r²SCAN run on Ga2 Pd1 Sn1 (P21/m, No. 11) finished: volume = 18.6 Å³/atom